Simulation summary

| crystal | case | functional | remark | molecular ΔE_ads (negative for binding) [eV] |
|---|---|---|---|---|
| amorphous SiO2 with 4.1 OH/nm² | bis(ethylcyclopentadienyl)ruthenium adsorbed on a full inhibitor layer of (dimethylamino)trimethylsilane (bound by SiMe3(NMe2) + H* → SiC3H9* + C2H7N; 2.8 per nm²), less one molecule per cell,, 1.45 nm² cell | r2SCAN+rVV10 | not checked against measurements; one patch of a glass that a learned potential made; the slab has a lower form | -0.76 |
| clean (110) facet of W | MoF6 adsorbed on a full inhibitor layer of trimethoxy(propyl)silane (bound by Si(nPr)(OMe)3 → SiC5H13O2* + CH2O* + ½ H2; 2.0 per nm²), less one molecule per cell,, 1.48 nm² cell | r2SCAN+rVV10 | not checked against measurements; the reference layer relaxed to a lower form | -4.17 |
| amorphous Si3N4 surface with 4.3 NH2 nm⁻² and 4.3 NH nm⁻² | MoO2Cl2 adsorbed on a full inhibitor layer of pinacolborane (bound by HBpin + H* → BC6H12O2* + H2; 1.7 per nm²), 1.16 nm² cell | HSE06-D3(BJ)//r2SCAN+rVV10 | not checked against measurements; one patch of a glass that a learned potential made; the slab has a lower form | -1.08 |
| clean (0001) facet of Ru | bis(cyclopentadienyl)ruthenium adsorbed on a full inhibitor layer of trimethoxy(propyl)silane (bound by Si(nPr)(OMe)3 → SiC6H15O3* + ½ H2; 1.9 per nm²), 1.57 nm² cell | optB88-vdW//r2SCAN+rVV10 | not checked against measurements | -0.86 |